Simulation summary

formula, space group, theory, EFG tensor eigenvalue V_zz for W [×10²¹ V/m²], EFG asymmetry parameter η at the W site, EFG tensor eigenvalue V_zz for Co [×10²¹ V/m²], EFG asymmetry parameter η at the Co site, Co NQCC (absolute value) [MHz], Co NQR frequency ν_NQR (highest line) [MHz]
WCoPt2, "I4/mmm, no. 139", r²SCAN, 4.24, 0.24, -4.01, 0.32, 40.7, 8.63